the oxygen interstitial (O_i) in the vicinity of the monolayer WS2/a-HfO2 interface (3.7 Å into the amorphous HfO2 from interface 2, bonded to 2 Hf at charge 0, bonded to 4 Hf at charge -2) was studied in TASK (remark: one site in one model; one charge is only metastable; includes a wider rearrangement of the stack; its depth differs with its charge; the same calculation in HSE06 missed its lab check), where its Fermi level at the -1/-2 charge-state crossover, relative to the monolayer WS2 VBM equals -0.26 eV. Ca on Ga's site next to interstitial H in wurtzite GaN (space group P63mc) (charge +1, spin 1/2, about C1 symmetry, nucleus: H with 1 N at 1.02 Å, part of the defect, 4.76 Å from the atom with the most spin) was studied in DD-PBE0 on HSE06 geometries, where its isotropic ¹H HFCC a_iso equals 0.31 MHz, its ¹H dipolar hyperfine coupling T (A∥ = a_iso + 2T) equals 0.62 MHz and its spin-up minus spin-down electron count in the atom's Voronoi cell equals 0.000 electrons. Within optB88-vdW on rev-vdW-DF2 geometries, an ordered monolayer of the sulfonic acid C6H6O3S (R-SO3H → RSO3* + ½ H2, R = phenyl) on clean Ir(111) single-crystal surface (3.93 molecules per nm², 2 per cell) (remark: not checked against measurements; noisy by about 0.05 eV) is found to have a substrate work function before coating of 5.77 eV. Within LDA, tetragonal (P42/nmc) Hf0.25Zr0.75O2 with Ga on 12.5% of the cation sites and compensating vacancies on 3.12% of the O sites (stress-free, one quasi-random Zr21Hf7Ga4O62 cell) (remark: not checked against measurements; the tetragonal cell is distorted, and is tetragonal only on average) is found to have an ε∞ (mean) of 5.28. Within RPBE//r2SCAN+rVV10, the reaction Ga(CH3)3(g) → Ga(CH3)2* + CH3* (dissociative adsorption; Ga(CH3)2 goes to the As atom and CH3 to the Ga atom) at two top atoms that face each other across a trough (bare Ga and bare As) on clean (110) surface of GaAs (1.35 nm² cell) (remark: not checked against measurements) is found to have a ΔE_rxn from the separated reactants to the product of 0.10 eV. Within B3LYP-D4/C-PCM, Si–H cleavage of SiH(OH)2-H by F⁻ (in water) (3 further explicit waters, etchant at 1 mol/L, associative path) (remark: this method missed its lab check) is found to have a G(top) − G(bottom) at 25 °C for the two points that set the ωB97M-V barrier of 92.2 kJ/mol. The (Si(Al)–Y(Al)) defect complex in α-Al2O3 (space group #167) (charge 0, spin 1/2, about C3 symmetry, nucleus: Al with 6 O at 1.79 to 2.00 Å, 3.76 Å from the atom with the most spin, mean of 3 alike) was studied in HSE (remark: this charge is never the stable one; the isotropic part lacks core polarization), where its smallest-magnitude principal value of the ²⁷Al hyperfine tensor equals 8.96 MHz, its principal ²⁷Al hyperfine coupling of second-largest magnitude equals 9.58 MHz and its largest-magnitude principal value of the ²⁷Al hyperfine tensor equals 12.0 MHz. a free-standing (-201) film of 6 cation layers cut from β (C2/m) Ga2O3 (indexed on a 12.2 × 3.0 × 5.8 Å cell, 2×1 cell, with 2 × (O added as a peroxide) on each face per 45 Å² cell) was studied in r2SCAN+rVV10 (remark: not checked against measurements), where its effective coordination number in cation layer 1 from the surface, averaged over both faces equals 4.6, its effective coordination number in cation layer 2 from the surface, averaged over both faces equals 4.4 and its effective coordination number in cation layer 3 from the surface, averaged over both faces equals 4.9.